First-principles data

transition-state theory on optB88-vdW//r2SCAN+rVV10 predicts that MoO2Cl2 adsorbed on a full inhibitor layer of benzenethiol (bound by PhSH + OH* → C6H5S* + H2O; 2.7 per nm²) on amorphous Al₂O₃ with 7.2×10¹⁴ OH/cm² (surface cell area 1.11 nm²) (remark: not checked against measurements; one patch of a glass that a learned potential made; the slab has a lower form; with estimated vibrations) has a molecular desorption activation energy from the local Arrhenius slope at 400 °C of 1.10 eV, a log10 of the molecular desorption rate constant in s⁻¹ at 250 °C of 6.6, a log10 of the molecular desorption rate constant in s⁻¹ at 400 °C of 9.0 and a log10 of the molecular desorption rate constant in s⁻¹ at 550 °C of 10.5.
transition-state theory on r2SCAN+rVV10 gives MoF6 adsorbed on a full inhibitor layer of 3-hexyne (bound by hexyne → C6H9* + ½ H2; 3.4 per nm²) on bare W(110) (1.48 nm² cell) (remark: not checked against measurements; each molecule is taken to wait as the bound ion; the adsorbed precursor is ionized, so this holds only at about one per cell; with estimated vibrations) a molecular desorption activation energy from the local Arrhenius slope at 400 °C of 1.19 eV, a log10 A (s⁻¹), molecular desorption, 400 °C of 15.3, a log10 of the molecular desorption rate constant in s⁻¹ at 250 °C of 3.8, a log10 of the molecular desorption rate constant in s⁻¹ at 400 °C of 6.4 and a log10 of the molecular desorption rate constant in s⁻¹ at 550 °C of 8.0.
transition-state theory on HSE06-D3(BJ)//r2SCAN+rVV10 gives HfI4 adsorbed on a full inhibitor layer of acetic acid (bound by AcOH + OH* → C2H3O2* + H2O; 3.4 per nm²) on amorphous SiO₂ with 4.1×10¹⁴ OH/cm² (surface cell area 1.45 nm²) (remark: not checked against measurements; one patch of a glass that a learned potential made; the slab has a lower form; with estimated vibrations) a molecular desorption activation energy from the local Arrhenius slope at 250 °C of 1.66 eV, a log10 of the molecular desorption rate constant in s⁻¹ at 150 °C of -2.1, a log10 of the molecular desorption rate constant in s⁻¹ at 250 °C of 1.7 and a log10 of the molecular desorption rate constant in s⁻¹ at 350 °C of 4.2.
transition-state theory on r2SCAN+rVV10 predicts that RuO4 adsorbed on a full inhibitor layer of (dimethylamino)trimethylsilane (bound by SiMe3(NMe2) → SiC5H14N* + ½ H2; 1.9 per nm²) on bare Ru(0001) (1.57 nm² cell) (remark: not checked against measurements; the inhibitors move aside, over an unknown barrier; with estimated vibrations) has a molecular desorption activation energy from the local Arrhenius slope at 250 °C of 2.77 eV, a log10 A (s⁻¹), molecular desorption, 250 °C of 17.7, a log10 of the molecular desorption rate constant in s⁻¹ at 150 °C of -15.3, a log10 of the molecular desorption rate constant in s⁻¹ at 250 °C of -9.0 and a log10 of the molecular desorption rate constant in s⁻¹ at 350 °C of -4.7.
transition-state theory on HSE06-D3(BJ)//r2SCAN+rVV10 gives Si2Cl6 adsorbed on amorphous Si3N4 with 4.3 NH2 and 4.3 NH per nm² (1.16 nm² cell) (remark: not checked against measurements; includes a surface proton's move; one patch of a glass that a learned potential made; the slab has a lower form) a molecular desorption activation energy from the local Arrhenius slope at 250 °C of 1.43 eV, a log10 of the molecular desorption rate constant in s⁻¹ at 150 °C of 2.1, a log10 of the molecular desorption rate constant in s⁻¹ at 250 °C of 5.4, a log10 of the molecular desorption rate constant in s⁻¹ at 350 °C of 7.6 and a log10 of the molecular desorption rate constant in s⁻¹ at 450 °C of 9.1.
transition-state theory on r2SCAN+rVV10 gives tetrakis(dimethylamido)hafnium adsorbed on a full inhibitor layer of (dimethylamino)trimethylsilane (bound by SiMe3(NMe2) + H* → SiC3H9* + C2H7N; 2.5 per nm²), less one molecule per cell, on amorphous HfO₂ with 6.7×10¹⁴ OH/cm² (surface cell area 1.19 nm²) (remark: not checked against measurements; one patch of a glass that a learned potential made; with estimated vibrations) a molecular desorption activation energy from the local Arrhenius slope at 250 °C of 0.92 eV, a log10 A (s⁻¹), molecular desorption, 250 °C of 19.1, a log10 of the molecular desorption rate constant in s⁻¹ at 150 °C of 8.1, a log10 of the molecular desorption rate constant in s⁻¹ at 250 °C of 10.2 and a log10 of the molecular desorption rate constant in s⁻¹ at 350 °C of 11.6.